Calculated properties

DFT-PBEsol run on Rb₄GaNbF₁₂ (space group P3̄m1) finished: mean clamped-ion dielectric constant = 2.157
DFT (r2SCAN) run on zinc-blende boron monophosphide finished: mean clamped-ion dielectric constant = 8.741, static refractive index n(0) averaged over directions = 2.957, ne − no = 0.000 [expt.: electronic permittivity = 8.2 (zinc-blende), refractive index = 3]
DFT-PBEsol run on ZrSiC₂ (space group R3m) (remark: doubtful) finished: mean clamped-ion dielectric constant = 14.75, static refractive index n(0) averaged over directions = 3.841
DFT-PBE run on ordered In₀.₂₅Ga₀.₇₅N (space group Pm), +2% strain along [010], no Poisson relaxation (remark: doubtful) finished: mean clamped-ion dielectric constant = 8.147, static refractive index n(0) averaged over directions = 2.854